First-principles data

compound  symmetry  case  experiment  theory  result
CaGa₂Pt₂  -  (100)-oriented slab, approximately 8 Å thick, indexed in the ordered unit cell, with Ba on the outermost Ca sites  -  HSE  calculated band-gap energy 0.0 eV
trigonal CaF₆Mn  P312, trigonal  -  -  vdW-DF  highest spin magnetic moment among all atomic sites 2.657 μ_B
C14 Laves phase ScTc₂(101̄0)  -  13.5 Å thick film  -  WC  work function φ 3.7 eV
orthorhombic GeMgSr(100)  Pnma, orthorhombic  3.9 Å thick film  -  SCAN  calculated band-gap energy 0.0 eV
trigonal Mo₄Nb₂W₃(0001)  P3̄m1, trigonal  16.6 Å thick film  -  r²SCAN  surface energy γ 3.5 J/m^2
tetragonal GeLa₈Se₇  I4/mmm, tetragonal  neutral H interstitial defect, supercell of 32 atoms  -  r²SCAN  mean density of states in a window of roughly ±0.4 eV centred on E_F 0.505 states/eV per atom
tetragonal AgBaInMg₂  I4mm, tetragonal  Zn on the Ag site, 11.1% Zn doping  -  r²SCAN  mean density of states in a window of roughly ±0.4 eV centred on E_F 0.639 states/eV per atom
Ca2RhAl  R3m  -  -  GGA-PBEsol  mean density of states in a window of roughly ±0.2 eV centred on E_F 0.685 states/eV per atom
monoclinic P₅Y  P2₁/m, monoclinic  Hf on the Y site, substitution level 1/6  -  N12  substitutional energy 1.0 eV
trigonal S  P3₂21, trigonal  Cd substitutional (site 1 of 2), 5.56% Cd doping  undoped S (Fddd): band gap = 2.6 eV (300 K)  DSH  calculated largest energy gap near the Fermi level 2.631 eV; calculated occupied-unoccupied gap 2.631 eV
orthorhombic Ca₂O₃Zn  Immm, orthorhombic  -  -  MACE-MPA-0 (machine-learned potential)  atomic volume 13 Å³ per atom
CsBiSTe  R3m  -  -  r²SCAN  polycrystalline shear modulus in the Voigt-Reuss-Hill approximation 16.94 GPa; E_VRH 43.18 GPa; C11 55.18 GPa; C12 17.93 GPa; C13 21.16 GPa; C33 56.71 GPa